Computed values

Task: estimate the hybrid DFT (HSE06) result for FeGeF4 (Pmn21).
Answer: theoretical minimum vertical gap between the valence and conduction bands 4.25 eV

Task: estimate the GW (G0W0@r²SCAN) result for SrRh2(P2O7)2 (P-1, no. 2).
Answer: theoretical minimum vertical gap between the valence and conduction bands 4.08 eV, Z(VBM) 0.76, Z factor at the conduction band edge 0.77, theoretical band gap with SOC 4.02 eV and theoretical min. direct gap (incl. SOC) 4.08 eV

Q: What does hybrid DFT (HSE06) give for Mn3Cr3Te2O16 (P1)?
A: The theoretical minimum vertical gap between the valence and conduction bands is 1.68 eV.

Task: estimate the hybrid DFT (HSE06) result for Y5Rh2O12 (C2/m, no. 12).
Answer: theoretical minimum vertical gap between the valence and conduction bands 0.84 eV